[DFT-r2SCAN] Cu4SiP8 (I4_1/a), (100) slab: IP = 4.81 eV
[r²SCANh] Er2Ti2O7 (Fd-3m): density ρ = 7.20 g/cm³, energy above the lowest-energy combination of other phases = -12 meV/atom; vs measured: density = 7000 kg/m³
[DFT-r2SCAN] FeCo4Ni4 (I4/mmm): largest local moment = 2.97 μB, magnetic polarization J = 1.54 T, abs((N_↑ − N_↓)/(N_↑ + N_↓)) at E_F = 73 %, min(E_non-FM) − E_FM = 123 meV per magnetic atom
[DFT-r2SCAN] Ti2CuSi2 (P4/mbm): calculated E_gap = 0.00 eV
[the study of a defect (r²SCAN, along one configuration coordinate)] Pb3ZrTi2O9 (Pmm2), manganese incorporated on the zirconium sublattice: FWHM of the defect emission band at room temperature = 0.67 eV, Huang-Rhys factor of the defect = 17.8
[HSE06 with spin-orbit coupling] Ag7CuCd4Si4S16 (I-4): energy gap E_g from the HSE06 hybrid functional with spin–orbit interaction = 2.10 eV, HSE06 spin splitting at the valence band maximum = 0.000 meV, linear-in-k spin-splitting parameter of the valence band edge from HSE06 = 0.03 eV Å, HSE06 Rashba fraction of the VBM spin texture = 0.00 %, HSE06 spin splitting at the conduction band minimum = 0.000 meV, linear-in-k spin-splitting parameter of the conduction band edge from HSE06 = 0.03 eV Å
[DFT-r2SCAN] Hf36AlSn18P17 (P-3m1): density ρ = 10.22 g/cm³, energy above the lowest-energy combination of other phases = 80 meV/atom, cohesive energy = 5.69 eV per atom, density of states at the Fermi level = 0.66 per eV per atom
[a search for surface states (r²SCAN)] bismuth orthoborate (P2_1/c): calculated surface E_g with a semi-local functional = 3.69 eV
[r²SCAN+U+rVV10, without spin-orbit coupling, averaged at 300 K, over all directions] ErCrO3 (Pnma): avg. m_h* = 3.75 m0
[G0W0 from r²SCAN (with r²SCAN's spin-orbit coupling added)] 2H delafossite silver aluminum oxide: calculated min. direct gap (G0W0, incl. SOC) = 4.05 eV, calculated G0W0+SOC direct–fundamental gap difference = 1.12 eV
[r²SCAN+rVV10] AgAu7 (Fm-3m), (211) slab: γ_surf = 1.36 J/m²
[DFT-r2SCAN] BeZnSi2As4 (I-4): density ρ = 4.43 g/cm³, energy above the lowest-energy combination of other phases = 10 meV/atom
[DFT-r2SCAN] Ba5Ga6O14 (Cmc2_1), hydrogen interstitial (remark: may include the filling of a band): binding energy of a single interstitial H atom = -1.36 eV
[DFT-HSE06] InSbSe (Pm): calculated minimum direct band gap = 1.67 eV
[DFT-r2SCAN] MgZr2N (R-3m), dilute solid solution of calcium: solution enthalpy ΔH_sol of calcium = 0.66 eV, dissolution energy of calcium at saturation = 1.05 eV, Ca solute misfit volume ΔV = 4.9 Å3
[DFT-r2SCAN] TiV5C6 (C2/m): E_form = -0.61 eV per atom